Simulation summary

compound, space group, case, method, remark, resistivity ρ at 300 K [μΩ cm], measured
fcc Ir, -, +1.2% uniaxial strain along [001], PBEsol, -, 4, unstrained Ir (Fm-3m): resistivity = 5.3 μΩ cm (293 K)
V, "Im-3m, #229", "+1.5% uniaxial strain along [001], other dimensions held", PBEsol, doubtful, 25, "unstrained V (bcc, Im-3m): resistivity = 20 μΩ cm (298 K)"